First-principles data

compound	space group	functional	remark	result
Fe1 Nb1 O4	P212121	r2SCAN+U	-	maximum local magnetic moment 3.90 Bohr magnetons; magnetic polarization J 0.00 T; min(E_non-FM) − E_FM -127.1 meV per magnetic atom
Bi2 Co1 Mn1 O6	C2/c	r2SCAN+U	-	maximum local magnetic moment 2.75 Bohr magnetons; magnetic polarization J 0.59 T; min(E_non-FM) − E_FM 7 meV per magnetic atom
Cr1 Ir2 O12 V3	Imma	r2SCAN+U	the magnetic order is undecided	maximum local magnetic moment 2.39 Bohr magnetons; magnetic polarization J 0.14 T; min(E_non-FM) − E_FM 0.0 meV per magnetic atom
ordered spinel Li2NiGe3O8	-	r2SCAN+U	the magnetic order is undecided	maximum local magnetic moment 1.69 Bohr magnetons; magnetic polarization J 0.17 T; min(E_non-FM) − E_FM 0.0 meV per magnetic atom
InV7O18	R32	r2SCAN+U	the magnetic order is undecided	maximum local magnetic moment 1.40 Bohr magnetons; magnetic polarization J 0.04 T; min(E_non-FM) − E_FM 0.0 meV per magnetic atom
As4 Ga4 Mn1 Se1	R3m	DFT-HSE06	-	maximum local magnetic moment 4.37 Bohr magnetons; magnetic polarization J 0.00 T; min(E_non-FM) − E_FM -53 meV per magnetic atom
Mn1 Nb1 O6 Y1	Cm	DFT-r2SCAN	-	maximum local magnetic moment 2.39 Bohr magnetons; magnetic polarization J 0.00 T; min(E_non-FM) − E_FM -2 meV per magnetic atom
Hf3 Ti1	P-6m2	DFT-r2SCAN	the magnetic order is undecided	maximum local magnetic moment 0.40 Bohr magnetons; magnetic polarization J 0.03 T; modulus of the electron spin polarization P(E_F) 1 %; min(E_non-FM) − E_FM 3 meV per magnetic atom
Co1 Fe3 Pa2	Cmcm	DFT-r2SCAN	-	maximum local magnetic moment 2.64 Bohr magnetons; magnetic polarization J 0.00 T; modulus of the electron spin polarization P(E_F) 0.00 %; min(E_non-FM) − E_FM -34 meV per magnetic atom
ZnCoS2	I-42d	r2SCAN+rVV10	-	maximum local magnetic moment 2.24 Bohr magnetons; magnetic polarization J 0.00 T; min(E_non-FM) − E_FM -120 meV per magnetic atom
Os1 Te4 W2	C2/m	r2SCAN+rVV10	the magnetic order is undecided	maximum local magnetic moment 0.28 Bohr magnetons; magnetic polarization J 0.00 T; modulus of the electron spin polarization P(E_F) 0.00 %; min(E_non-FM) − E_FM -3 meV per magnetic atom
Nb2 Ti1	P-3m1	r2SCAN+rVV10	the magnetic order is undecided	maximum local magnetic moment 0.76 Bohr magnetons; magnetic polarization J 0.00 T; modulus of the electron spin polarization P(E_F) 0.00 %; min(E_non-FM) − E_FM -2 meV per magnetic atom
F3 Mg1 O3 Sn1 V1	P21/c	DFT-r2SCAN	the magnetic order is undecided	maximum local magnetic moment 1.47 Bohr magnetons; magnetic polarization J 0.23 T; min(E_non-FM) − E_FM 0.0 meV per magnetic atom
Mn1 Re2 Ta1	Fm-3m	DFT-r2SCAN	-	maximum local magnetic moment 3.17 Bohr magnetons; magnetic polarization J 0.43 T; modulus of the electron spin polarization P(E_F) 63 %; min(E_non-FM) − E_FM 43 meV per magnetic atom
K6Hf2TiTe6Cl3	P-31m	r2SCAN+rVV10	the magnetic order is undecided	maximum local magnetic moment 1.56 Bohr magnetons; magnetic polarization J 0.00 T
Ga1 Li5 N4	I-4m2	DFT-r2SCAN	-	maximum local magnetic moment 0.38 Bohr magnetons; magnetic polarization J 0.00 T; min(E_non-FM) − E_FM -23 meV per magnetic atom